dissociation of adsorbed Zn(C2H5)(acac) into adsorbed Zn(acac) and adsorbed C2H5 on Co(0001), acac: acetylacetonate / optB88-vdW//rev-vdW-DF2 (remark: this method puts whole depositions too far uphill; a bond is so stretched that an adsorbate may be little more than its pieces) / reaction energy for separately adsorbed reactants and products -0.37 eV
sodium interstitial in amorphous Ta36Si14N50, starting positions at the largest voids, after relaxation, mean over sites / PBEsol on r2SCAN geometries (remark: not checked against measurements; a learned potential made the glass; the glass settled further at some sites; an estimate, as the glass settled further at some sites) / solution energy with bulk sodium as the reference state -0.20 eV
breaking of the Si-N bond by HF2⁻(aq) in SiN_x modeled as the cluster Si(NH2)2(OH)-NHSiH3, microsolvated with 1 extra H2O, 1 mol·L⁻¹ etchant, associative (via adduct) / ωB97M-V/C-PCM//B3LYP-D4 (remark: this method missed its lab check; with so few waters the separated reactants lie too high, so the etchant seems too reactive) / relative free energy ΔG of the adduct INT3 at 25 °C with the separated reactants as reference 61.9 kJ/mol / G_rel of the 4th TS (Si–N bond-breaking step, 25 °C, separated reactants as reference) 63.9 kJ/mol / Gibbs energy ΔG of the post-reactive complex relative to the reactants at infinite separation (25 °C) -24.8 kJ/mol
Ta(NMe2)5 adsorbed on hydroxylated wurtzite ZnO(10-10), with 3.0 terminal OH, 3.0 bridging OH and 3.0 H2O per nm², associative (non-dissociative) adsorption at 0.75 nm⁻² / r2SCAN+rVV10 (remark: the gap nearly closes, so it's sensitive to the cell and method; at best metastable, as a reacted form is lower in r2SCAN+rVV10) / energy cost of deforming the surface to its adsorbed geometry 0.54 eV / adsorbate preparation energy 0.78 eV / interaction energy of the deformed adsorbate and surface -2.41 eV / ΔEc,nl on adsorption (nonlocal dispersion term) -0.94 eV
the gas-phase ligand exchange Ni(Me-amd)2 + BH3 → NiH(Me-amd) + BH2N(C(CH3)(NCH3))(CH3), Me-amd: N,N'-dimethylacetamidinate / collision theory for hard spheres 5 Å across (remark: not checked against measurements; no saddle was found, and the real rate may be far lower; one step's saddle wasn't found in DFT; needs a change of spin, so may be far slower; the pair may be trapped as a complex) / log10 k (upper bound, k in cm³ molecule⁻¹ s⁻¹, triplet path, high-pressure limit, 100 °C) -9.2 / log10 k (upper bound, k in cm³ molecule⁻¹ s⁻¹, triplet path, high-pressure limit, 200 °C) -9.2 / log10 k (upper bound, k in cm³ molecule⁻¹ s⁻¹, triplet path, high-pressure limit, 300 °C) -9.1 / log10 k (upper bound, k in cm³ molecule⁻¹ s⁻¹, triplet path, high-pressure limit, 400 °C) -9.1
ordered Hf0.5Zr0.5O2 (space group Pc, monoclinic), Ta–Y defect pair (Ta_Hf–Y_Zr), polar orthorhombic phase, Hf and Zr in alternate (001) planes, charge +1, spin 1/2, about C1 symmetry, nucleus: Zr with 7 O at 1.98 to 2.32 Å, 3.1 Å from the atom with the most spin / r2SCAN on HSE06 geometries (remark: a lower, rearranged state exists) / CQ(⁹¹Zr) 30.0 MHz / integrated spin magnetization in the atom's Voronoi volume -0.006 electrons
a-TiO2, one triplet O2 molecule, at one cell's bottleneck, in a ring of 5 Ti and 5 O atoms, centred 1.63 Å from the nearest atom of the undisturbed glass, closest contact O to O 2.26 Å / rev-vdW-DF2 on r2SCAN+rVV10 geometries (remark: not checked against measurements; a learned potential made the glass; bonds of the glass change; the search can miss sites where the gas takes an electron or reacts) / overall permeation barrier along the optimal minimum-energy path (MEP) through the glass, referenced to the isolated gas species 2.56 eV / activation energy for diffusion, from the most stable site to the top of the easiest path through the glass 2.34 eV
reaction SiH2Cl2* → SiHCl2* + H* on Ru/Si-terminated CsCl-type RuSi(110) precovered with 14.4 Si per nm², cell cross-section 0.97 nm^2 / harmonic transition-state theory on r2SCAN+rVV10//rev-vdW-DF2 (remark: the same calculation in rev-vdW-DF2 missed its lab check on clean surfaces' barriers) / decadic logarithm of the forward rate coefficient in s⁻¹ at 200 °C 4.0 / decadic logarithm of the forward rate coefficient in s⁻¹ at 300 °C 5.4 / decadic logarithm of the forward rate coefficient in s⁻¹ at 400 °C 6.4 / log10 of the reactive sticking coefficient at 300 °C -7.3
Al substituting for Ti in amorphous Ti42C17N41, mean of the per-site values / PBEsol on r2SCAN geometries (remark: not checked against measurements; a learned potential made the glass; only 2 sites gave a value; sites were chosen for an easy hop of the host's atom) / attractive interaction energy with a neighbouring Ti vacancy (negative if repulsive) 0.17 eV / vacancy-hop activation energy relative to Ti self-diffusion (migration barrier difference minus binding energy) -0.54 eV
Al(C2H5)Cl2 adsorbed on RuAl(110) exposing both Al and Ru atoms / detailed balance with unit sticking on rev-vdW-DF2 (remark: this method missed its lab check on binding energies) / log10 of the rate constant for desorption in s⁻¹ at 200 °C -6.6 / log10 of the rate constant for desorption in s⁻¹ at 300 °C -2.3 / log10 of the rate constant for desorption in s⁻¹ at 400 °C 0.6
amorphous In-Ga-Zn oxide (In:Ga:Zn = 3:2:1), O atom (bonded to 2 In and 2 Ga at 2.10 to 2.32 Å), defect-free, quenched sample 5 / HSE06 on r2SCAN geometries (remark: such values missed their lab check; a learned potential made the glass) / ¹⁷O quadrupole coupling C_Q (eQV_zz/h) 2.54 MHz
a-InGaZnO4 terminated by OH at an areal density of 6.9 nm⁻², band of the antisymmetric W-F stretch of F bonded to W (one mode per cell) at the reacting site after the step O-H* + WF6 → O-WF5* + HF, supercell cross-section 1.2 nm² / PBEsol (remark: one small patch, and a learned potential made the glass; the product may have lower forms) / avg. bond length (stretching bonds) 1.914 Å
(Sc, Sb) co-doped anatase TiO2 (1 Sc_Ti + 1 Sb_Ti in 16 f.u.), lowest-energy arrangement found, σ = 0, space group Pm, anatase reference axes with a ≤ b, monodomain at 0 K, constant strain / PBEsol (remark: the same calculation in r2SCAN+rVV10 missed its lab check; the cell is polar, so this may be a frozen ferroelectric's response) / directionally averaged static relative permittivity εr 56.9 / static dielectric constant along a 84.7 / static permittivity in the b direction 60.2 / total (ionic + electronic) dielectric constant in the c direction 25.7
polar orthorhombic (Pca21) HfO2 with Y on 6.25% of the cation sites and compensating vacancies on 1.56% of the O sites, (001) film, -1% biaxial strain, Hf30Y2O63 SQS cell, homogeneous polarization switching via the tetragonal phase / r2SCAN+rVV10 (remark: this method missed its lab check; real films switch at far lower fields) / intrinsic Ec from the steepest slope of the path (forward) 15.0 MV/cm / intrinsic switching field from the maximum slope of the energy path, backward 13.0 MV/cm
interstitial H near the interface of amorphous SiO2 on monolayer MoS2, 0.4 Å into the monolayer MoS2 from interface 1, bonded to 1 O at charge +1, bonded to 1 S at charge -1 / TASK (remark: one site in one model; includes a wider rearrangement of the stack; its depth differs with its charge; the same calculation in HSE06 missed its lab check) / Hubbard U of the defect level, U_eff, with q = 0 as the middle charge state 0.34 eV
hexagonal GaN, As–Fe defect pair (As_N–Fe_Ga), charge -1, spin 2, about C1 symmetry, nucleus: Ga with 4 N at 1.90 to 1.96 Å, 3.26 Å from the atom with the most spin / r2SCAN on HSE06 geometries / ⁶⁹Ga quadrupole coupling constant -13.7 MHz / integrated spin magnetization in the atom's Voronoi volume 0.007 electrons